Calculated properties

With r2SCAN, we obtain for V3Sn intermetallic (Pm-3n, cubic) (on the lattice of Nb3Sn) a density of states within about 0.2 eV of the Fermi level of 1.407 states/eV per atom. With LDA, we obtain for scandium monophosphide (ScP) (Fm-3m, cubic) (on the lattice of ScAs) a density of states within about 0.2 eV of the Fermi level of 0.133 states/eV per atom. Calculations on CuZnO2 (copper zinc oxide) (I-42d, tetragonal) with r2SCAN yield a density of states within about 0.2 eV of the Fermi level of 0.479 states/eV per atom, a spin polarisation near the Fermi level of -93.11 % and a largest spin moment on one atom of 0.607 μB. With MS2, we obtain for titanium monocarbide (TiC) (Fm-3m, cubic) (on the lattice of ZrC) a density of states within about 0.2 eV of the Fermi level of 0.152 states/eV per atom and a mean Fermi velocity of 6.229 10⁵ m/s. With PBEsol, we obtain for LaRhSi3 (I4mm) a density of states within about 0.2 eV of the Fermi level of 0.358 states/eV per atom, a Drude plasma energy (mean over directions) of 4.107 eV, a Drude plasma energy (in the basal plane) of 4.274 eV, a Drude plasma energy (along c) of 3.750 eV, a resistivity times mean free path, ρλ (mean over directions) of 17.09 10⁻¹⁶ Ω m² and a resistivity times mean free path, ρλ (in the basal plane) of 16.00 10⁻¹⁶ Ω m². With PBEsol, we obtain for GaAl2PN2 (P3m1) a density of states within about 0.2 eV of the Fermi level of 0.104 states/eV per atom, a shear modulus (Hill average) of 57.71 GPa, a Young's modulus (Hill average) of 150.8 GPa, an elastic constant C11 of 202.7 GPa, an elastic constant C12 of 75.22 GPa and an elastic constant C13 of 82.11 GPa. With revPBE, we obtain for silver indium diselenide (AgInSe2) (R-3m, rhombohedral) (on the lattice of NaInSe2) a density of states within about 0.2 eV of the Fermi level of 0.275 states/eV per atom and a mean Fermi velocity of 3.893 10⁵ m/s. Calculations on A15 IrNb3 with LDA yield a density of states within about 0.2 eV of the Fermi level of 0.684 states/eV per atom. With PW91, we obtain for MgSb2 (magnesium antimonide) (I4/mcm, tetragonal) a density of states within about 0.2 eV of the Fermi level of 0.445 states/eV per atom. Calculations on strontium monosilicide (SrSi) (Cmcm, orthorhombic) with RPBE yield a density of states within about 0.2 eV of the Fermi level of 0.361 states/eV per atom and a mean Fermi velocity of 4.109 10⁵ m/s. Calculations on AlB2-type vanadium diboride with r2SCAN yield a density of states within about 0.2 eV of the Fermi level of 0.380 states/eV per atom, a mean Fermi velocity of 5.106 10⁵ m/s, a Drude plasma energy (mean over directions) of 6.173 eV, a Drude plasma energy (in the basal plane) of 5.808 eV, a Drude plasma energy (along c) of 6.846 eV and a resistivity times mean free path, ρλ (mean over directions) of 7.227 10⁻¹⁶ Ω m². With PBE, we obtain for fcc Ca (Fm-3m) (+1% biaxial strain in the (111) plane) a density of states within about 0.2 eV of the Fermi level of 1.200 states/eV per atom, a mean Fermi velocity of 4.169 10⁵ m/s, a Drude plasma energy (along c) of 4.261 eV, a resistivity times mean free path, ρλ (mean over directions) of 11.58 10⁻¹⁶ Ω m², a resistivity times mean free path, ρλ (in the basal plane) of 11.07 10⁻¹⁶ Ω m² and a resistivity times mean free path, ρλ (along c) of 12.76 10⁻¹⁶ Ω m². With PBEsol, we obtain for LuNi2Ga2 intermetallic (I4/mmm, tetragonal) (on the lattice of LuNi2Si2) a density of states within about 0.2 eV of the Fermi level of 0.708 states/eV per atom. With PBE, we obtain for alpha-elemental tin (Fd-3m, cubic) (+1% uniaxial strain along [111]) a density of states within about 0.2 eV of the Fermi level of 0.077 states/eV per atom, an energy relative to the unstrained cell of 0.626 meV/atom and a uniaxial stress, positive in tension of 0.531 GPa. Calculations on Al2Pt intermetallic (I4/mmm, tetragonal) with r2SCAN yield a density of states within about 0.2 eV of the Fermi level of 0.225 states/eV per atom and a mean Fermi velocity of 9.878 10⁵ m/s. With PBEsol, we obtain for hexagonal titanium diboride (+2% biaxial strain in the (0001) plane, other dimensions held) a density of states within about 0.2 eV of the Fermi level of 0.130 states/eV per atom, a Drude plasma energy (mean over directions) of 3.279 eV, a Drude plasma energy (in the basal plane) of 3.305 eV, a Drude plasma energy (along c) of 3.228 eV, a resistivity times mean free path, ρλ (mean over directions) of 26.45 10⁻¹⁶ Ω m² and a resistivity times mean free path, ρλ (in the basal plane) of 26.12 10⁻¹⁶ Ω m². In experiments on unstrained Cu (Fm-3m), the plasma energy is 8.7 eV (Drude fit with constant interband permittivity), the plasma energy is 9.3 eV (bulk, Drude parameter) and the plasma energy is 8.9 eV. Calculations on fcc copper (-1.6% biaxial strain in the (001) plane) with PBE yield a density of states within about 0.2 eV of the Fermi level of 0.302 states/eV per atom, a mean Fermi velocity of 10.93 10⁵ m/s, a Drude plasma energy (mean over directions) of 8.967 eV, a Drude plasma energy (in the basal plane) of 8.950 eV, a Drude plasma energy (along c) of 9.000 eV and a resistivity times mean free path, ρλ (mean over directions) of 6.711 10⁻¹⁶ Ω m². With WC, we obtain for ordered Sn0.25Si0.75 (P3m1, trigonal) (on the lattice of GeSi3) (remark: doubtful) a density of states within about 0.2 eV of the Fermi level of 0.118 states/eV per atom. With PBE, we obtain for ZrC2 (P6/mmm) (on the lattice of ZrB2) a density of states within about 0.2 eV of the Fermi level of 0.323 states/eV per atom and a mean Fermi velocity of 8.118 10⁵ m/s. Calculations on rhombohedral elemental antimony (-1% biaxial strain in the (10-10) plane) with r2SCAN (remark: doubtful) yield a density of states within about 0.2 eV of the Fermi level of 0.060 states/eV per atom, a Drude plasma energy (mean over directions) of 2.079 eV and a resistivity times mean free path, ρλ (mean over directions) of 101.8 10⁻¹⁶ Ω m². Calculations on VNbC (vanadium niobium carbide) (P3m1, trigonal) with r2SCAN yield a density of states within about 0.2 eV of the Fermi level of 0.407 states/eV per atom, a mean Fermi velocity of 2.624 10⁵ m/s, a shear modulus (Hill average) of 97.89 GPa, a Young's modulus (Hill average) of 257.3 GPa, an elastic constant C11 of 428.1 GPa and an elastic constant C12 of 147.3 GPa. Calculations on delta-TiH2 (Fm-3m) (at 4.5 GPa) with SCAN yield a density of states within about 0.2 eV of the Fermi level of 0.527 states/eV per atom and a mean Fermi velocity of 2.031 10⁵ m/s. Calculations on D022 VAl3 (I4/mmm) (+1.5% uniaxial strain along [110]) with LDA (remark: doubtful) yield a density of states within about 0.2 eV of the Fermi level of 0.200 states/eV per atom. With revPBE, we obtain for YPt5 (P6/mmm) a density of states within about 0.2 eV of the Fermi level of 0.759 states/eV per atom. With PBEsol, we obtain for ZrIr3 intermetallic (Pm-3m, cubic) (on the lattice of TiIr3) a density of states within about 0.2 eV of the Fermi level of 0.598 states/eV per atom, a mean Fermi velocity of 5.833 10⁵ m/s, a shear modulus (Hill average) of 215.2 GPa, a Young's modulus (Hill average) of 552.8 GPa, an elastic constant C11 of 609.2 GPa and an elastic constant C12 of 335.8 GPa. With r2SCAN, we obtain for Zr2TiC3 (P-3m1) a density of states within about 0.2 eV of the Fermi level of 0.133 states/eV per atom, a Drude plasma energy (mean over directions) of 3.451 eV, a Drude plasma energy (along c) of 3.527 eV, a resistivity times mean free path, ρλ (mean over directions) of 28.00 10⁻¹⁶ Ω m², a resistivity times mean free path, ρλ (in the basal plane) of 29.25 10⁻¹⁶ Ω m² and a resistivity times mean free path, ρλ (along c) of 25.80 10⁻¹⁶ Ω m². With r2SCAN, we obtain for LuAu2 (Fd-3m) a density of states within about 0.2 eV of the Fermi level of 0.677 states/eV per atom. With LDA, we obtain for RuRhAgAl intermetallic (F-43m, cubic) a density of states within about 0.2 eV of the Fermi level of 1.131 states/eV per atom and a mean Fermi velocity of 2.940 10⁵ m/s. Calculations on TaAg3 intermetallic (Pm-3m, cubic) with PBEsol yield a density of states within about 0.2 eV of the Fermi level of 1.776 states/eV per atom and a mean Fermi velocity of 2.175 10⁵ m/s. With LDA, we obtain for Nb2AlC MAX phase (P63/mmc) (+2.4% uniaxial strain along [0001]) a density of states within about 0.2 eV of the Fermi level of 0.402 states/eV per atom. With PBE, we obtain for rock-salt yttrium monosulphide a density of states within about 0.2 eV of the Fermi level of 0.446 states/eV per atom and a mean Fermi velocity of 8.977 10⁵ m/s. Calculations on Lu3PbC (lutetium lead carbide) (Pm-3m, cubic) with LDA yield a density of states within about 0.2 eV of the Fermi level of 0.393 states/eV per atom.